We ran ωB97M-V/SMD//B3LYP-D4 on Hf(OH)F2-OHf(OH)3 + HF + H3O⁺ (aq), TS3 of Hf-O cleavage, HfO2 cluster model (3 further explicit waters, etchant at 1 mol/L, its parts already together, a path on which the metal first binds the new group; at this point: Hf-O breaks) and found that its Hf-O Wiberg bond order (bond to the leaving group) is 0.12, its intrinsic atomic orbital charge on the central Hf is 1.88 e and its intrinsic atomic orbital charge on the leaving O is -0.81 e.